amorphous In-Ga oxide (In:Ga = 1:5), O atom (bonded to 1 In and 2 Ga; 2.31 Å from the defect) at interstitial H (charge -1; as a hydroxyl; nearest metals Ga at 2.5 Å, In at 2.7 Å, Ga at 2.7 Å, Ga at 2.9 Å and Ga at 2.9 Å) by HSE06 on r2SCAN geometries (remark: such values missed their lab check; a learned potential made the glass; metals trap two of the electrons, and in HSE06 such forms are almost never as stable as charge +1) -> nuclear quadrupole coupling constant C_Q of ¹⁷O 5.50 MHz
amorphous mixed oxide of indium, gallium and zinc in the atomic proportions 10:1:1, O atom (bonded to 3 In and 1 Ga; 3.26 Å from the defect) at an O vacancy (charge +2; the missing O was bonded to 4 In; nearest metals In at 2.0 Å, In at 2.2 Å, In at 2.3 Å, In at 2.3 Å and Ga at 3.4 Å) by LAK on r2SCAN geometries (remark: such values missed their lab check; a learned potential made the glass) -> nuclear quadrupole coupling constant C_Q of ¹⁷O -2.03 MHz